Calculated properties

When La4Ni3Ag (Pmm2) is calculated with r2SCAN, the electrons per atom (filled shells, Ag 4d) is 9.7 and the band centre from the Fermi level (filled shells, Ag 4d) is -5.54 eV. We ran r2SCAN on Sc7Fe2Se2 (Imm2) and found that its energy of formation is -0.68 eV per atom. When Cs3K2HgF9 (P-3m1) is calculated with r2SCAN, the volume is 21.6 Å³ per atom. When InTe (C2/m) is calculated with r2SCAN+rVV10, the mean Bader basin volume (In) is 26.7 Å³ and the mean Bader basin volume (Te) is 44.2 Å³. When C20H12Br5I (P-1) is calculated with r2SCAN+rVV10, the field gradient Vzz (I) is 113 ×10²¹ V/m², the field gradient's asymmetry (I) is 0.13, the quadrupole coupling size (I) is 1874 MHz and the highest NQR line (I) is 560 MHz. When Rh5PdAl4 (P4/mmm) is calculated with r2SCAN, the reflectance (450 nm) is 51 %, the reflectance (550 nm) is 53 %, the reflectance (633 nm) is 60 % and the reflectance (650 nm) is 61 %. When Sc2IrPd (P4/mmm) is calculated with r2SCAN, the field gradient Vzz (Sc) is -2.15 ×10²¹ V/m², the field gradient's asymmetry (Sc) is 0.71, the quadrupole coupling size (Sc) is 11.5 MHz, the highest NQR line (Sc) is 2.32 MHz, the field gradient Vzz (Pd) is 1.16 ×10²¹ V/m² and the field gradient's asymmetry (Pd) is 0.00. When NaRuP2O7 (C2) is calculated with HSE06, the calculated band gap is 2.07 eV. When B20 RhSi (P213) is calculated with r2SCAN, the electrons per atom (filled shells, Rh 4d) is 8.4, the band centre from the Fermi level (filled shells, Rh 4d) is -3.54 eV, the electrons per atom (filled shells, Si 3p) is 2.6 and the band centre from the Fermi level (filled shells, Si 3p) is -5.10 eV. We ran HSE06 on K3NpO4 (P2/c) and found that its calculated band gap is 3.14 eV. We ran HSE06 on BaWTeO5F2 (P21/c) and found that its calculated least direct gap is 4.55 eV, its calculated band gap with spin-orbit coupling is 4.51 eV and its calculated least direct gap with spin-orbit coupling is 4.51 eV. We ran r2SCAN on SrMgSi2 (Pnma) and found that its absorption of a small sphere in water (400 to 700 nm) is 10 μm²/μm³ and its absorption of a small sphere in water (700 to 1350 nm) is 5.4 μm²/μm³. We ran r2SCAN+U shifted to the HSE06 gap on TlCo2O4 (P2/m) and found that its refractive index at long wavelengths is 3.00, its electronic permittivity is 9.03, its refractive index at 589 nm is 3.59, its birefringence at long wavelengths is 1.082, its birefringence at 589 nm is 0.747 and its onset of direct absorption at 1 per μm is 1.63 eV. We ran r2SCAN on C14 ZrAl2 (P63/mmc) and found that its interband ε2 (3 eV) is 19 and its interband ε2 (5 eV) is 12. We ran r2SCAN+rVV10 on C15H15AsMoO3Si (P-1) and found that its field gradient Vzz (As) is -22.1 ×10²¹ V/m², its field gradient's asymmetry (As) is 0.22, its quadrupole coupling size (As) is 166 MHz and its highest NQR line (As) is 83.7 MHz. We ran r2SCAN on InCr5S8 (P1) and found that its largest spin moment within a sphere is 2.63 μB.